DFT results

With transition-state theory on optB88-vdW//r2SCAN+rVV10, we obtain for the reaction O-H* + SiHCl3 → O-SiCl3* + H2 on methylated amorphous SiO2 with 2.8 Si-CH3/nm² and 1.4 OH/nm² (model of SiOCH) (in-plane cell area 1.45 nm², pressure of the gas 10 Pa) (remark: r2SCAN+rVV10 missed its lab check on sticking probabilities; one patch of a glass that a learned potential made; the slab may have a lower form; with estimated vibrations) a log10 of net reaction events per site per second at 150 °C, disregarding competing reactions of -12.5, a log10 of net reaction events per site per second at 250 °C, disregarding competing reactions of -10.2, a log10 of net reaction events per site per second at 350 °C, disregarding competing reactions of -8.7 and a log10 of net reaction events per site per second at 450 °C, disregarding competing reactions of -7.5. Calculations on wurtzite GaN co-doped with Zn (25% of cation sites) and Si (25% of cation sites) (fully relaxed Ga24Zn12Si12N48 supercell, one special quasi-random structure) with PBEsol (remark: not checked against measurements) yield a lattice parameter a of 3.137 angstrom and a c-axis lattice constant of 5.110 angstrom. Calculations on a Zn atom (bonded to 3 O; to 4 O without the defect; 1.92 Å from the defect) at an O vacancy (charge 0; the missing O was bonded to 1 In, 1 Ga and 2 Zn; nearest metals Ga at 1.7 Å, Zn at 1.9 Å, Zn at 2.0 Å, In at 2.9 Å and Ga at 3.2 Å) in amorphous In-Ga-Zn oxide (In:Ga:Zn = 4:2:3) with r2SCAN (remark: not checked against measurements; a learned potential made the glass; with the core hole its sign may differ) yield an initial-state Zn 1s binding energy relative to the average for zinc in the defect-free film of 0.83 eV and an initial-state ΔBE(Zn 1s) vs. the same atom without the defect of 0.75 eV. Calculations on Si2H6(ads) → 2 SiH3(ads) on Rh(111) with 6.0 preadsorbed Cl atoms per nm² (slab area 1.01 × 10⁻¹⁴ cm² per cell) with harmonic transition-state theory on RPBE//rev-vdW-DF2 (remark: it may split as it lands; the path may rise further; only an estimate, as no saddle converged; further bonds break past the saddle; the reactant is unbound in this method, so this means little) yield a log10(kf/s⁻¹) at 200 °C of 12.1, a log10(kf/s⁻¹) at 300 °C of 12.1 and a log10(kf/s⁻¹) at 400 °C of 12.1.